monoclinic Ge₂Sb₂S₅ (Cm), +1% biaxial strain in the (001) plane / r2SCAN / volume: 24.4 Å³ per atom
RuAs (Pnma), -3% uniaxial strain along [001] / r2SCAN / volume: 15.2 Å³ per atom